Computed values

HSE gives VMoF<sub>6</sub> (space group R-3, rhombohedral) (+2.25% [11-20] uniaxial strain, lateral dimensions fixed) a total magnetic moment per atom of 0.6 μB/atom.